Simulation summary

N segregated at the Σ3 (112)[11̄0] symmetric tilt grain boundary in fcc Ir, areal solute density 1/0.72 nm⁻²; DFT (r2SCAN) (remark: not checked against measurements); surface segregation energy from an interstitial site in bulk Ir, solute at its most stable site on either fracture surface (negative if bound): -3.47 eV